r2SCAN with half a core hole gives an O atom (of a hydroxyl; neighbours Ga at 1.96 Å (which has 5 O), Zn at 2.12 Å (4 O), In at 2.40 Å (5 O); H at 0.996 Å; 1.0 Å from the defect) at interstitial H (charge +1; as a hydroxyl; nearest metals Ga at 2.5 Å, Zn at 2.6 Å, Zn at 2.7 Å, In at 2.7 Å and Zn at 3.1 Å) in amorphous InGaZnO4 (1 eV broadening, energy scale calibrated to ZnO's measured peak) (remark: not checked against measurements; a learned potential made the glass) a peak cross-section of the O K-edge absorption (1st of 3 peaks) of 0.93 Mb, a peak cross-section of the O K-edge absorption (2nd of 3 peaks) of 1.48 Mb and a peak cross-section of the O K-edge absorption (3rd of 3 peaks) of 0.53 Mb.